DFT results

ordered Mg₀.₅Zn₀.₅Se (P4̄m2), As atom occupying a Mg lattice site, an ordered alloy by r2SCAN+rVV10 → net atomic charge of As from Bader analysis, defect charge state +2 0.66 e, net atomic charge of As from Bader analysis, defect charge state +1 0.66 e, net atomic charge of As from Bader analysis, defect charge state 0 0.41 e, net atomic charge of As from Bader analysis, defect charge state -1 -0.02 e